Computed values

| Compound | Symmetry | Case | Method | Remark | Result |
|---|---|---|---|---|---|
| SiO₂(101) (α-cristobalite, 4.9 single silanols/nm²) | - | band of the umbrella of CH3 bonded to N (6 modes per cell) at the reacting site after the step O-SiMe3* + Sn(NMe2)4 → O-Sn(NMe2)3* + SiMe3(NMe2) (earlier: SiMe3(NMe2) binds at O-H and loses NMe2 as HNMe2), simulation cell of 1.6 nm² | GGA-PBEsol | such values missed their lab check in r2SCAN+rVV10; the product may have lower forms | intensity-weighted mean harmonic frequency 1379 cm⁻¹ |
| gas-phase reaction of Ti(CH₃)Cl₃ with (CH₃)₂NNH₂ to form Ti(CH₃N(CH₃)NH)(CH₃)Cl₂ by proton transfer and HCl elimination | - | - | ωB97X-D3(BJ) | - | Ti–Cl interatomic distance for the bond that reacts in the first reactant 2.17 Å; Ti–Cl Mayer bond order in the first reactant (reacting bond) 1.15; first reactant's Hirshfeld charge on titanium 0.45 e; internuclear distance of the reacting H–N bond in the second reactant 1.01 Å; H–N Mayer bond order in the second reactant (reacting bond) 0.99 |
| monoclinic O₂Zr | P2₁/c | complex formed by carbon replacing oxygen and calcium replacing zirconium, charge -1, spin 1/2, on the O site with 3 Zr at a mean 2.09 Å, about C1 symmetry, nucleus: Zr with 7 O at 2.05 to 2.27 Å, 3.13 Å from the atom with the most spin | DD-PBE0 on HSE06 geometries | - | quadrupolar coupling constant of ⁹¹Zr -23.7 MHz; spin density integrated over the atom's Voronoi cell 0.013 electrons |
| NNb | Fm3̄m | uniaxial tension along [100] superimposed on a constant hydrostatic pressure of 4 GPa, other stress components relaxed, stress and strain relative to the hydrostatic state | r²SCAN | in r2SCAN the structure is unstable, or nearly so, even before it's strained | shortest Nb–N bond length at peak stress among bonds present in the unstrained crystal 2.15 Å; largest separation of initially neighbouring niobium and nitrogen atoms at the highest stress reached 2.47 Å |
| gaseous GeH(NH2) | - | name: amidohydridogermanium | binary-encounter-Bethe (BEB) theory on G0W0 levels//ωB97X-D3(BJ) | not checked against measurements | incident electron energy at maximum ionization cross section 61 eV |
| hydroxylated α-Al₂O₃(0001) with a bridging OH density of 15.3 nm⁻² | - | band of the bend of CH bonded to two C and Ru (mixed with the C-C stretch of CH bonded to two C and Ru; umbrella of CH3 bonded to C; the highest in wavenumber of 5 such; 2 modes per cell) at the reacting site after the step O-H* + Ru(EtCp)2 → O-Ru(EtCp)* + EtCpH, simulation cell of 1.4 nm² | GGA-PBEsol | such values missed their lab check in r2SCAN+rVV10; the product may have lower forms | intensity-weighted mean harmonic frequency 1341 cm⁻¹ |
| GaInO₄Zn | P2/m | tungsten replacing gallium, Ga and Zn ordered in rows, charge +2, spin 1/2, about Cs symmetry, nucleus: Ga with 5 O at 1.85 to 2.14 Å, 3.4 Å from the atom with the most spin, mean of 2 alike | DD-PBE0 on HSE06 geometries | sensitive to the k-mesh; the isotropic part lacks core polarization | isotropic hyperfine parameter a(⁶⁹Ga) 17.0 MHz; b(⁶⁹Ga) (axial hf term, A∥ = a + 2b) 0.78 MHz |
| Ru(C2H5)Cp(CO)2* → Ru(CH3CH)Cp(CO)2* + H* on Ru(0001) precovered with 5.0 C₂H₅ per nm² | - | A = 1.59 nm² | optB88-vdW//rev-vdW-DF2 | the same calculation in rev-vdW-DF2 missed its lab check on clean surfaces' barriers; the layer rearranges into a higher form than its reference, and a lower one may exist; the search may have missed a lower arrangement of the layer; any barrier to entering the layer is left out | ETS − E(gas-phase reactant) -0.67 eV |
| H-covered Si(001)-2×1 | - | reaction GeH3(g) + H* → GeH4(g) (abstraction by a radical) at a surface Ge atom next to Si, 2.36 nm² cell | r2SCAN+rVV10 | - | TS bond length of the new Ge-H bond 2.49 Å; TS bond length of the scissile Ge-H bond 1.56 Å |
| the reaction Cu(dmap)2(g) + [Al(N(CH3)2)3]2(g) → Cu(s) + 2 Al(N(CH3)2)2(dmap)(g) + 2 CH3NCH2(g) + H2(g) | - | dmap: 1-dimethylamino-2-propoxide | RPBE//rev-vdW-DF2 | this method missed its lab check, putting depositions too far uphill | ΔE_elec of reaction -0.69 eV; free energy of reaction, ΔGr, at 200 °C and a partial pressure of 1 bar for each gas -3.47 eV; free energy of reaction, ΔGr, at 300 °C and a partial pressure of 1 bar for each gas -3.97 eV; free energy of reaction, ΔGr, at 400 °C and a partial pressure of 1 bar for each gas -4.47 eV |
| clean m-HfO₂(1̄11) | - | C atom (bonded to O and Co) of intact adsorbed CoCp(CO)2, at a coverage of 0.76/nm² | r2SCAN on r2SCAN+rVV10 geometries | - | Bader charge on C in the ground state 0.80 e |
| borosilicate glass with 4 B per 15 Si and one extra Ir atom | - | charge state q = +1, electron chemical potential at midgap, average over the cells' most stable sites | PBEsol on r2SCAN geometries | not checked against measurements; the glass is a bond-switching model | dissolution energy relative to bulk Ir 6.05 eV; formation energy with μ_Ir set to the energy of an isolated Ir atom -2.33 eV |
| NiF₂ (110) | - | reaction Ni* + 2 F* + HNMe2(g) → Ni vacancy + NiF(NMe2)(g) + HF(g) at a top Ni atom (originally bonded to 5 F), cell area 1.20 nm² | RPBE//r2SCAN+rVV10 | r2SCAN+rVV10 missed its lab check on which materials etch | net reaction energy per atom removed 2.79 eV |
| the reaction TiCpCl3* + SiH3* → TiCpCl2* + SiH3Cl* on Si/Ti-terminated Ti5Si3(0001) | - | - | r2SCAN+rVV10//rev-vdW-DF2 | this method puts whole depositions too far uphill; run without spin, with rev-vdW-DF2's change with spin added; the program warned about an electronic state; an adsorbate's ring lies on the surface, and has nearly left its metal | ΔrE for separately adsorbed species -1.04 eV |
| Na on Ru's site in amorphous Ru46W28N26 | - | mean over sites | r²SCAN | a learned potential made the glass | Bader charge on the Na atom 0.76 e; Bader volume of Na 6.7 Å^3; local magnetic moment of Na 0 Bohr magnetons; nearest-neighbour distance from Na 2.22 Å |
| β-Si3N4 | P63/m | Hf on Si's site next to Mg on Si's site, net spin 1 μB at charge -1 and 0 μB at charge -2 | HSE | such values missed their lab check | luminescence band width at 0 K for capture of an electron by the defect with charge -1 0.58 eV; photoluminescence linewidth at 0 K for recombination of a valence-band hole with the defect in charge state -2 0.52 eV |
| amorphous oxide of In and Ga in the atomic ratio 1:1 | - | O atom (bonded to 1 In and 2 Ga; 3.49 Å from the defect) at an O vacancy (charge +2; the missing O was bonded to 1 In and 2 Ga; nearest metals In at 2.2 Å, Ga at 2.4 Å, Ga at 2.8 Å, In at 2.9 Å and In at 3.4 Å) | HSE06 on r2SCAN geometries | such values missed their lab check; a learned potential made the glass; includes a lasting rearrangement of the glass | ¹⁷O NMR quadrupolar coupling parameter C_Q 5.17 MHz |
| amorphous oxide of In and Zn in the atomic ratio 1:1 | - | O atom (neighbours Zn at 2.03 Å (which has 4 O), In at 2.12 Å (6 O), In at 2.12 Å (5 O), In at 2.54 Å (5 O)), pristine, quenched model 5, 1 eV broadening, energies calibrated against the measured ZnO peak | r2SCAN with half a core hole | not checked against measurements; a learned potential made the glass | peak absorption cross section at the oxygen K edge (1st peak out of 3) 0.98 Mb; cross section at the 2nd of 3 maxima in the O K-edge NEXAFS 0.94 Mb; O K-edge XANES peak cross-section (peak 3 of 3) 0.55 Mb |
| short-circuited TiN(111)/Pca2_1-Hf₀.₅Zr₀.₅O₂(001)/TiN(111) heterostructure with each electrode terminated by its Ti plane | - | 8 cation planes thick, ordered alloy, rock-salt TiN strained to fit the film, abrupt single-domain model, polarization counted from cubic fluorite, with Ru in place of the metal of the electrode's first plane at its top interface, polarized toward the top interface, planes counted from the interface that the polarization points away from | r2SCAN+rVV10 | not checked against measurements | PDOS of cation plane 1 at the Fermi level 0.15 per eV per cation; PDOS of cation plane 2 at the Fermi level 0.0056 per eV per cation; PDOS of cation plane 3 at the Fermi level 0.00051 per eV per cation; PDOS of cation plane 4 at the Fermi level 4.1e-05 per eV per cation; PDOS of cation plane 5 at the Fermi level 1.3e-05 per eV per cation; PDOS of cation plane 6 at the Fermi level 0.00014 per eV per cation |
| gaseous MgCl(NEtMe) | - | name: chloro(ethylmethylamido)magnesium | G0W0@ωB97X-D3(BJ)//ωB97X-D3(BJ) | not checked against measurements | IE of occupied level 14, numbered from the top with degenerate levels merged 23.8 eV; IE of occupied level 15, numbered from the top with degenerate levels merged 24.4 eV; IE of occupied level 16, numbered from the top with degenerate levels merged 27.1 eV |
| Ru(EtCp)2 adsorbed on bare Mo(110) | - | coverage 0.89 per nm², intact | r2SCAN+rVV10 | this method missed its lab check; partly dissociated, with a bond stretched by over 18% | E_slab+ads − E_slab − E_ads,free -3.94 eV |
| product complex for the gas-phase protonolysis reaction PtF₆ + CH₃SH → Pt(CH₃S)F₅ + HF | - | S = 1 | ωB97X-D3(BJ) | - | scissile Pt–F bond distance 3.44 Å; Mayer bond order of the Pt–F bond broken in the reaction 0.04; scissile H–S bond distance 2.84 Å; Mayer bond order of the H–S bond broken in the reaction 0.00; Pt–S distance (bond formed in the reaction) 2.31 Å; Mayer bond order (MBO) of the Pt–S bond created during the reaction 0.76 |
| exchange reaction W(CH₃)₆(g) + GeH₄(g) → WH(CH₃)₅(g) + GeH₃CH₃(g) | - | - | transition-state theory with Eckart tunneling on PW6B95-D3(BJ)//ωB97X-D3(BJ) | not checked against measurements | common logarithm of the high-pressure limiting rate coefficient in cm³ molecule⁻¹ s⁻¹ at 100 °C -26.4; common logarithm of the high-pressure limiting rate coefficient in cm³ molecule⁻¹ s⁻¹ at 200 °C -24.0; common logarithm of the high-pressure limiting rate coefficient in cm³ molecule⁻¹ s⁻¹ at 300 °C -22.4; common logarithm of the high-pressure limiting rate coefficient in cm³ molecule⁻¹ s⁻¹ at 400 °C -21.2 |
| intermediate for aqueous cleavage of the Si-N bond in the Si(CH₂SiH₃)(OH)₂-NHSiH₃ cluster model of SiCN by H₃PO₄ in the presence of H₃O⁺ | - | 3 further explicit waters, etchant at 1 mol/L, its parts already together, associative path; at this point: adduct | ωB97M-V/SMD//B3LYP-D4 | - | WBI of the Si–N bond to the leaving group 0.41; intrinsic atomic orbital (IAO) charge on the Si center 1.74 e; IAO charge q(N) of the leaving atom -0.93 e |